DFT results

r2SCAN ΔSCF on r2SCAN+rVV10 geometries run on hydroxylated m-HfO₂(1̄11) with terminal and bridging OH coverages of 2.3 and 2.3 nm⁻², N atom (bonded to C and W; one of 2 alike) of intact adsorbed W(NtBu)2(NMe2)2, 0.57 nm⁻² coverage (remark: its lab check passed, but had no case like this; at best metastable, as a reacted form is lower) finished: N 1s binding energy (referenced to the vacuum level of the adsorbate-free surface, calibrated to one measured line) = 402.28 eV
harmonic transition-state theory on r2SCAN+rVV10//rev-vdW-DF2 run on hydrogen transfer to the surface (SiH₄* → SiH₃* + H*) on Si-terminated NbSi₂(101̄2) with an initial Si adatom density of 13.7 nm⁻², A = 1.53 nm² (remark: the same calculation in rev-vdW-DF2 missed its lab check on clean surfaces' barriers; the layer has a lower arrangement that the search missed) finished: base-10 logarithm of the forward reaction rate constant in s⁻¹ at 200 °C = 5.8, base-10 logarithm of the forward reaction rate constant in s⁻¹ at 300 °C = 6.7, base-10 logarithm of the forward reaction rate constant in s⁻¹ at 400 °C = 7.3, log10 k_b (s⁻¹ per site, unit coverages) at 300 °C = -1.1, reactive sticking coefficient at 300 °C (log10) = -4.7
r²SCAN run on extra O atom at an interstitial site near the amorphous HfO₂/amorphous InGaZnO₄ interface, 3.2 Å into the amorphous HfO2 from interface 2, bonded to 1 Hf + 1 O at charge +2, bonded to 1 Ga + 2 In + 1 Zn at charge -2 (remark: one site in one model; the glass itself may hold the carrier; the defect moves or rebonds away from this site; not converged with the cell's size; its depth differs with its charge; the same calculation in HSE06 missed its lab check) finished: thermodynamic charge-state transition energy (0/-2) measured from the valence band top of amorphous InGaZnO₄ = 0.83 eV
rev-vdW-DF2//r2SCAN+rVV10 run on AlN(0001), with three F for every four top Al atoms, etch step *AlF + HCl(g) → *AlF-Cl + H (on 1 N), where Cl is shared with Al (HCl splitting its H-Cl bond), at a site with one Al that starts bonded to F at 1.67, N at 1.91, N at 1.93 and N at 1.93 Å, 1.00 nm² cell (remark: not checked against measurements; other bonds change too; the polar slab has an unscreened field; the product isn't quite the equation's) finished: product energy minus the sum of the isolated reactant energies = -0.56 eV
r2SCAN+rVV10 on rescaled r2SCAN geometries run on Mo2C (Pbcn), interstitial F, under 1 bar each of HF and H2, if no compound forms (remark: not checked against measurements) finished: log10 of the fluorine solubility (atoms per host atom) at 100 °C = -45.4, log10 of the fluorine solubility (atoms per host atom) at 400 °C = -27.1, log10 of the fluorine solubility (atoms per host atom) at 800 °C = -18.6
RPBE ΔSCF on r2SCAN+rVV10 geometries run on Cu(111) (clean surface), C atom (bonded to 3 H and O) of intact adsorbed OCH3, 1.14 nm⁻² coverage finished: E_B(C 1s) (E_F = 0, calibrated to one experimental line) = 285.82 eV
HSE06 run on BiSbTe₃ (P2/m, #10), Ta interstitial, alloy with an ordered atomic arrangement (remark: an unsure finite-size correction; a lower state may be missing; spin-orbit coupling matters here, and is left out; less sure for a partly filled d or f shell; a charge may not be stable; this method missed its lab check) finished: (5+/3+) charge transition level above the VBM = 0.15 eV, (5+/3+) charge transition level below the CBM = 0.49 eV, (3+/2+) charge transition level above the VBM = 0.39 eV, (3+/2+) charge transition level below the CBM = 0.24 eV, (2+/+) charge transition level above the VBM = 0.44 eV, (2+/+) charge transition level below the CBM = 0.20 eV
r²SCAN run on Ni₃Sn₄ (C2/m, #12), Ni3Sn4-type structure, axes b < c < a, β = 105°, in shear on (100) along [010], other stresses relaxed (remark: this method missed its lab check) finished: theoretical shear strength at the first true-stress peak = 9.50 GPa, theoretical shear strength normalised by the shear modulus = 0.175
LDA on r2SCAN+rVV10 geometries run on a free-standing (011) film of 8 cation layers cut from polar orthorhombic (Pca21) Hf0.5Zr0.5O2, polar axis c, Hf and Zr in alternate planes, with 3 HF taken up on each face per 37 Å² cell (remark: not checked against measurements; includes the effect of the field from its faces' net charge; the bare film is only metastable) finished: ΔE per adsorbed HF with respect to the clean film (negative when adsorption is favored) = -2.189 eV
harmonic transition-state theory on optB88-vdW//rev-vdW-DF2 run on SiHCl₃* → SiHCl₂* + Cl* on Br-precovered, Si-terminated TaSi₂(101̄2) (7.9 Br/nm²), A = 1.53 nm² (remark: the same calculation in rev-vdW-DF2 missed its lab check on clean surfaces' barriers; the surface itself rearranges; the layer has a lower arrangement that the search missed; the layer rearranges into a higher form than its reference, and a lower one may exist; may include a further rebuilding of the surface; only an estimate, as no saddle converged) finished: base-10 logarithm of the forward reaction rate constant in s⁻¹ at 200 °C = -14.7, base-10 logarithm of the forward reaction rate constant in s⁻¹ at 300 °C = -10.1, base-10 logarithm of the forward reaction rate constant in s⁻¹ at 400 °C = -6.9
DD-r2SCAN run on diamond-cubic Ge (Fd-3m), P on Ge's site next to Sb on Ge's site, net spin 1 μB at charge +1 and 0 μB at charge 0 (remark: one charge is never the lowest (negative U); it has rearranged away from the named sites; the pair isn't bound at some charges) finished: mass-weighted atomic displacement between the relaxed +1 and 0 charge states = 5.86 amu^½ Å, max. atomic displacement, +1/0 = 0.85 angstrom
BEEF-vdW on rescaled rev-vdW-DF2 geometries run on S substituting for one Ni atom at a depth of 0.1 Å in Ni/Si-terminated NiSi(010), sulfur atom shifts off its nominal site on relaxing, crystal axes b < a < c (remark: the same calculation in rev-vdW-DF2 missed its lab check on pure metals; metastable, as the impurity lies lower away from the site) finished: formation energy of substitutional S from gaseous H₂S, yielding H₂ gas and ferromagnetic bulk Ni = -0.34 eV, segregation energy relative to the equivalent site 5.0 Å below the surface (negative if this site is favored) = -3.68 eV